DFT (r2SCAN) gives MgIr₅Al₄ in P4/mmm, tetragonal a C11 of 412 GPa, a C12 of 143 GPa, a C13 of 137 GPa, a C33 of 376 GPa, a C44 of 137 GPa and a C66 of 139 GPa. DFT (r2SCAN) predicts that LaAg(SeO₄)₂ in P1̄, triclinic has a C24 of -5.7 GPa, a C25 of -1.4 GPa, a C26 of 6.7 GPa, a C34 of -9.2 GPa, a C35 of 3.7 GPa and a C36 of 8.0 GPa.